Calculated properties

At the ωB97M-V/SMD//B3LYP-D4 level, the third transition state in the aqueous cleavage of the Sn-O bond of Sn(CH3)(OH)2-OSn(OH)2CH3 (a cluster model of a tin-oxo resist) by HF2⁻ (3 further explicit waters, etchant at 1 mol/L, a path on which the metal first binds the new group; at this point: Sn-O breaks) shows a bond order (Wiberg) of the Sn–O linkage to the departing fragment of 0.09, an IAO partial charge of the central Sn of 1.89 e and an IAO atomic charge on the departing O atom of -0.88 e.